First-principles data

Compound; System; Functional; Remark; Log10 of an upper bound on the high-pressure rate constant in s⁻¹ (200 °C); Log10 of an upper bound on the high-pressure rate constant in s⁻¹ (300 °C); Log10 of an upper bound on the high-pressure rate constant in s⁻¹ (400 °C)
gas-phase reaction ScCl3(AsH3) → ScCl3 + AsH3; -; a collision-limit estimate on CCSD(T)//PBE0-D3(BJ); not checked against measurements; 8.1; 9.6; 10.7
the gas-phase reaction GaMe2Et → GaMe2 + Et; -; a collision-limit estimate on r²SCAN-D4//PBE0-D3(BJ); not checked against measurements; -10.4; -5.2; -1.6
the gas-phase reaction TeH(NCO) → TeH + NCO; -; a collision-limit estimate on CCSD(T)//PBE0-D3(BJ); "not checked against measurements; spin-orbit coupling is treated only roughly"; -9.1; -4.6; -1.4
the gas-phase reaction Ga(tBu)Cl2 → GaCl2 + tBu; -; a collision-limit estimate on ωB97M(2)//PBE0-D3(BJ); not checked against measurements; -11.4; -6.0; -2.2
the gas-phase reaction Sc(OEt)3 → Sc(OEt)2 + OEt; -; a collision-limit estimate on r²SCAN-D4//PBE0-D3(BJ); not checked against measurements; -31.0; -22.3; -16.2
gas-phase reaction AlCl3(thf) → AlCl3 + THF; thf: tetrahydrofuran; a collision-limit estimate on ωB97M(2)//PBE0-D3(BJ); not checked against measurements; 1.3; 4.2; 6.3
gas-phase reaction Al(CF3)Cl2 → Al(CF3)Cl + Cl; -; a collision-limit estimate on CCSD(T)//PBE0-D3(BJ); not checked against measurements; -36.5; -27.2; -20.7
gas-phase reaction Bi(iBu)3 → Bi(iBu)2 + iBu; -; a collision-limit estimate on ωB97M-V//PBE0-D3(BJ); not checked against measurements; -1.9; 2.1; 4.9
gas-phase reaction HfCl2(NH2)2 → HfCl2(NH2) + NH2; -; a collision-limit estimate on r²SCAN-D4//PBE0-D3(BJ); not checked against measurements; -29.0; -20.9; -15.2
gas-phase reaction BCl(OiPr)2 → BCl(OiPr) + OiPr; -; a collision-limit estimate on r²SCAN-D4//PBE0-D3(BJ); not checked against measurements; -38.1; -27.8; -20.6
gas-phase reaction SiHCl3 → SiHCl2 + Cl; -; a collision-limit estimate on ωB97M-V//PBE0-D3(BJ); not checked against measurements; -34.0; -25.0; -18.7
gas-phase reaction SiBr(OMe)3 → Si(OMe)3 + Br; -; a collision-limit estimate on PBE0-D3(BJ); not checked against measurements; -29.0; -20.9; -15.3
the gas-phase reaction Co(dmap)2 → Co(dmap) + dmap; dmap: 1-dimethylamino-2-propoxo; a collision-limit estimate on r²SCAN-D4//PBE0-D3(BJ); not checked against measurements; -28.8; -19.8; -13.5
gas-phase reaction GeMeF3 → GeF3 + Me; -; a collision-limit estimate on ωB97M(2)//PBE0-D3(BJ); not checked against measurements; -21.9; -14.9; -10.0
gas-phase reaction SiH3(hfac) → SiH3 + hfac; hfac: hexafluoroacetylacetonato; a collision-limit estimate on ωB97M(2)//PBE0-D3(BJ); not checked against measurements; -25.7; -17.8; -12.3
gas-phase reaction InMe2(SiH3) → InMe(SiH3) + Me; -; a collision-limit estimate on PBE0-D3(BJ); not checked against measurements; -10.5; -5.6; -2.2
gas-phase reaction Zr(NMe2)3(acac) → Zr(NMe2)2(acac) + NMe2; acac: acetylacetonato; a collision-limit estimate on PBE0-D3(BJ); not checked against measurements; -10.4; -5.0; -1.3
gas-phase reaction Se(CF3)Cl → SeCl + CF3; -; a collision-limit estimate on ωB97M-V//PBE0-D3(BJ); not checked against measurements; -9.1; -4.3; -1.0
gas-phase reaction Mo(OMe)6 → Mo(OMe)5 + OMe; -; a collision-limit estimate on r²SCAN-D4//PBE0-D3(BJ); not checked against measurements; -7.2; -2.4; 0.9
gas-phase reaction [YF3]2 → 2 YF3; -; a collision-limit estimate on PBE0-D3(BJ); not checked against measurements; -8.6; -3.9; -0.6
gas-phase reaction Hf(MeCp)2Me(OMe) → Hf(MeCp)Me(OMe) + MeCp; -; a collision-limit estimate on ωB97M-V//PBE0-D3(BJ); not checked against measurements; -21.8; -14.2; -8.9
the gas-phase reaction MoO2I2 → MoOI2 + O; -; a collision-limit estimate on CCSD(T)//PBE0-D3(BJ); not checked against measurements; -46.4; -35.2; -27.3
the gas-phase reaction TaF5(PH3) → TaF5 + PH3; -; a collision-limit estimate on PBE0-D3(BJ); not checked against measurements; 10.1; 11.1; 11.8
gas-phase reaction Rh(MeCp)(C2H4)2 → Rh(MeCp)(C2H4) + C2H4; -; a collision-limit estimate on ωB97M-V//PBE0-D3(BJ); not checked against measurements; 1.4; 4.4; 6.4
gas-phase reaction WCl4(NMe2)2 → WCl3(NMe2)2 + Cl; -; a collision-limit estimate on CCSD(T)//PBE0-D3(BJ); not checked against measurements; -11.0; -6.1; -2.6
gas-phase reaction Cr(PF3)3 → Cr(PF3)2 + PF3; -; a collision-limit estimate on PBE0-D3(BJ); "not checked against measurements; a ground state's spin is unsure"; 5.9; 8.1; 9.6
the gas-phase reaction SeMe → Se + Me; -; a collision-limit estimate on ωB97M-V//PBE0-D3(BJ); not checked against measurements; -12.9; -7.9; -4.3
gas-phase reaction Pb(NEt2)2 → Pb(NEt2) + NEt2; -; a collision-limit estimate on PBE0-D3(BJ); not checked against measurements; 1.2; 4.5; 6.8
gas-phase reaction Zr(CH2Ph)(NMe2)3 → Zr(NMe2)3 + CH2Ph; -; a collision-limit estimate on ωB97M-V//PBE0-D3(BJ); not checked against measurements; -11.4; -5.9; -2.1
gas-phase reaction [ZnMe(OH)]2 → 2 ZnMe(OH); -; a collision-limit estimate on ωB97M-V//PBE0-D3(BJ); not checked against measurements; 2.5; 5.2; 7.1
gas-phase reaction IrCl(PF3)2 → Ir(PF3)2 + Cl; -; a collision-limit estimate on r²SCAN-D4//PBE0-D3(BJ); not checked against measurements; -30.9; -22.4; -16.4
the gas-phase reaction Hf(OMe)3(OSiMe3) → Hf(OMe)3 + OSiMe3; -; a collision-limit estimate on ωB97M(2)//PBE0-D3(BJ); not checked against measurements; -41.7; -30.6; -22.8